DFT results

Compound; Symmetry; Functional; Result
Ba₃CeV₂O₉; No. 5; HSE06 hybrid DFT; sizes of the largest moments within atomic spheres (V) 0.75 μB
SrCuAl₃; No. 107; r2SCAN meta-GGA; "mean Bader charge (Sr) 1.31 e; mean Bader charge (Cu) -1.86 e; mean Bader charge (Al) 0.18 e"